Simulation summary

formula	space group	system	functional	result
rock-salt ScN	Fm-3m	-1.2% uniaxial strain along [110]	PET-OMat-S (machine-learned potential)	E(ε) − E(0) 1.987 meV/atom; uniaxial tensile stress (negative in compression) -4.598 GPa
FeMnNi	Fmm2	+1% uniaxial strain along [100]	PET-OMat-S (machine-learned potential)	E(ε) − E(0) 0.217 meV/atom; uniaxial tensile stress (negative in compression) 0.681 GPa
ZrPtS4	-	sheet, +2% uniaxial strain in its plane, at right angles to a shortest lattice vector, other dimensions held	PBEsol	E(ε) − E(0) 2.036 meV/atom; in-plane uniaxial stress (+ tensile, − compressive) 0.983 N/m
wilkmanite (Ni₃Se₄)	-	under biaxial strain of +3% in the (010) plane	SevenNet-0 (machine-learned potential)	E(ε) − E(0) 5.905 meV/atom; average in-plane normal stress (+ tensile, − compressive) 1.752 GPa
HfSnSi₂O₈	I-4m2, No. 119	under biaxial strain of -1.2% in the (001) plane	PBEsol	E(ε) − E(0) 3.798 meV/atom; average in-plane normal stress (+ tensile, − compressive) -4.644 GPa
ZnSnO₃	R3c, No. 161	under biaxial strain of -3.6% in the (0001) plane	PET-OMAD-S (machine-learned potential)	E(ε) − E(0) 30.49 meV/atom; average in-plane normal stress (+ tensile, − compressive) -12.29 GPa
SnSi₂	I-4m2, No. 119	-2.25% biaxial strain in (001), no Poisson relaxation	LDA	E(ε) − E(0) 13.78 meV/atom; average in-plane normal stress (+ tensile, − compressive) -4.362 GPa
PdCo₅	P-6m2, No. 187	under biaxial strain of +2.4% in the (11-20) plane	PET-OMat-S (machine-learned potential)	E(ε) − E(0) 13.63 meV/atom; average in-plane normal stress (+ tensile, − compressive) 7.621 GPa